First-principles data

* MgPd6As2 (C2/m, no. 12): r²SCAN interband ε_2 at 0.5 eV 82, interband ε_2 at 0.75 eV 62, interband ε_2 at 1 eV 38, interband ε_2 at 1.25 eV 27, interband ε_2 at 1.5 eV 22, interband ε_2 at 2 eV 15
* C16H10N4O4 (P-1, no. 2): r²SCAN+rVV10 mean Bader charge on carbon atoms 0.55 e, mean Bader charge on hydrogen atoms 0.09 e, mean Bader charge on oxygen atoms -1.18 e, mean Bader charge on nitrogen atoms -1.24 e
* C9H12INO3 (P2_1, no. 4): r²SCAN+rVV10 b-axis hole effective mass 10 mₑ, hole effective mass along [100] 11 mₑ
* BaCe2NiS5 (I4/mcm, no. 140): r²SCAN effective mass of electrons 7.60 mₑ